First-principles data

Q: What does r2SCAN meta-GGA give for Au₄Ga₃ [I4/mmm, tetragonal]?
A: The width of hyperbolic range is 0.00 eV and the mean interband ε2 from 800 to 2500 nm is 61.

Q: What does r2SCAN meta-GGA give for the 189Os Mössbauer spectrum of Sc2OsPt [Fm-3m]?
A: The isomer shift against a source of ¹⁸⁹Ir (Os) is -1.07 mm/s and the quadrupole coupling (Os) is 0.00 mm/s.

Task: estimate the r2SCAN meta-GGA result for Co3Pt [Cmmm].
Answer: interband ε2 (0.5 eV) 100, interband ε2 (0.75 eV) 50, interband ε2 (1 eV) 37, interband ε2 (1.25 eV) 33, interband ε2 (1.5 eV) 26 and interband ε2 (2 eV) 22

Task: estimate the r2SCAN meta-GGA result for Na3PaNp2S6 [C2/m].
Answer: nearest neighbours (Pa–S) 2.77 Å, nearest neighbours (Np–S) 2.83 Å and nearest neighbours (Na–S) 2.90 Å